Computed values

We ran DFT-HSE06 on Zn3Cu2Ag(110) surface [#123] (4.0 Å slab) and found that its WF is 4.18 eV. We ran PBE0 on Au_V in lutetium orthovanadate [#15] (site fraction 1/4) and found that its calculated maximum bandgap in the neighbourhood of the Fermi energy is 3.364 eV and its calculated ε(lowest unoccupied) − ε(highest occupied) is 3.364 eV. As measured, undoped LuVO4 (I41/amd) has a band gap of 3.8 eV (single crystal). We ran DFT-PBEsol on Al4Cu2Ag(100) surface [#107] (5.5 Å slab) (remark: doubtful: the cells may differ in a second way, such as a distortion that only some of them made, so their differences needn't come from the stated change) and found that its mean nearest-neighbor separation is 2.519 Å and its slab thickness d between the centres of the outermost atoms is 5.563 Å. We ran r2SCAN+SOC on Pb_Al in AlPt2CaGe [#129] (dopant: Pb, 25%) and found that its mean density of states in a window of roughly ±0.4 eV centred on EF is 0.497 states/eV per atom. When a neutral Mo-on-Pd antisite (next to 2 Mg, 2 Mo and 8 Pd) in MgMoPd6 [P4/mmm] (32-atom cell) is calculated with DFT-PBEsol, the mean density of states in a window of roughly ±0.4 eV centred on EF is 0.637 states/eV per atom. When Pb_Mn in Al4Mn3YO12 [#204] (site fraction 1/6) is calculated with DFT-r2SCAN (remark: not the ground state), the mean dopant-site bond length (CN = 4) is 2.218 Å and the per-atom volume change ΔV/V0 is 3.163 %. When the (11-20) surface of K6O2Se [P-31m] (10.3 Å film) is calculated with DFT-HSE06, the E_vac − E_VBM is 2.62 eV. We ran AM05 on Pb substituting for In (site 5 of 7) in In7P6Sb [Cm] (1 in 21) (remark: doubtful) and found that its net spin magnetisation per cell is 0.215 Bohr magnetons and its largest single-site spin moment (m_max) is 0.042 Bohr magnetons. When Cu_Au^0 (11-fold site) in CuAu5Mn [#123] (28-atom simulation cell) is calculated with DFT-r2SCAN, the mean density of states in a window of roughly ±0.4 eV centred on EF is 0.255 states/eV per atom, the spin polarization around the Fermi energy is -11.42 %, the net spin magnetisation per cell is 19.07 Bohr magnetons and the largest single-site spin moment (m_max) is 4.317 Bohr magnetons. We ran DFT-r2SCAN on substitutional vanadium on the Mn site (site 1 of 2) in Ni10Co2FeMn3 [#69] (site fraction 1/6) (remark: doubtful) and found that its mean density of states in a window of roughly ±0.4 eV centred on EF is 0.599 states/eV per atom, its spin polarization around the Fermi energy is -29.61 %, its net spin magnetisation per cell is 40.58 Bohr magnetons and its largest single-site spin moment (m_max) is 3.600 Bohr magnetons. We ran PET-OMAD-S (machine-learned potential) on Y2Pt6P [R-3m] and found that its Voigt–Reuss–Hill shear modulus is 67.11 GPa, its Hill Young's modulus EH is 179.6 GPa, its C11 is 287.8 GPa, its C12 is 132.4 GPa, its C13 is 139.1 GPa and its C33 is 269.3 GPa. We ran DFT-r2SCAN on the (010) surface of Sn3Ge5C2 [Imm2] (7.7 Å film) and found that its mean density of states in a window of roughly ±0.2 eV centred on EF is 0.327 states/eV per atom. We ran PET-OMat-S (machine-learned potential) on NiPt3Fe4(110) surface [#123] (3.8 Å slab) and found that its surface energy σ is 2.16 J/m². When Hg_Al (site 4 of 6) in Al6P3AsSb2 [#156] (site fraction 1/18) is calculated with PBEsol+D3(BJ) (remark: doubtful: it includes the strain energy of another functional's geometry), the substitution energy is 0.92 eV. When v_Ba^0 (16-fold site) in In7Au2Ba3 [#12] (36-atom simulation cell) is calculated with HSE12s, the mean density of states in a window of roughly ±0.4 eV centred on EF is 0.423 states/eV per atom. When Nb substituting for Ta (site 1 of 2) in Ta3AlB8 [P6/mmm] (1 in 12) is calculated with DFT-HSE06, the mean density of states in a window of roughly ±0.4 eV centred on EF is 0.217 states/eV per atom. When Ag substituting for Mg (site 1 of 2) in MgCdTe2 [R3m] (1 in 8) is calculated with DFT-PBEsol (remark: doubtful), the net spin magnetisation per cell is 0.455 Bohr magnetons and the largest single-site spin moment (m_max) is 0.055 Bohr magnetons. When Pd3Ca2(100) surface [#127] (10.5 Å slab) is calculated with DFT-PBEsol, the WF is 3.15 eV. When SnMg4TeSe4 [#8] is calculated with DFT-PBEsol, the formation enthalpy is -0.90 eV atom⁻¹. When Al2CuCo [#67] is calculated with EAM (force field) (remark: doubtful: it relaxed to a cell whose proportions differ from the given one's by over 8%), the B0 is 93 GPa. When Hg3SnS4 [#121] is calculated with DFT-HSE06, the calculated VBM–CBM gap is 1.20 eV. When GaLa3O(010) surface [#12] (8.7 Å slab) is calculated with DFT-HSE06, the WF is 2.60 eV. When a neutral Mg interstitial in MgHgZnS3 [P3m1] (48-atom cell, from the pure elements) is calculated with DFT-r2SCAN, the formation energy E_f is 0.18 eV. When Al_Co in L21 Co2FeGe (site fraction 1/16) is calculated with DFT-r2SCAN, the unit-cell edge length a is 5.737 Å, the mean dopant-site bond length (CN = 8) is 2.551 Å and the per-atom volume change ΔV/V0 is 1.776 %.